Calculated properties

| formula | symmetry | functional | remark | alloy formation enthalpy from the Immm parent compounds Pb₂CdSe₃ and Pb₂CdTe₃ [meV/atom] |
|---|---|---|---|---|
| Cd₂Pb₄Se₅Te | C2 | r2SCAN+SOC | doubtful: it includes the strain energy of another functional's geometry | 7.268 |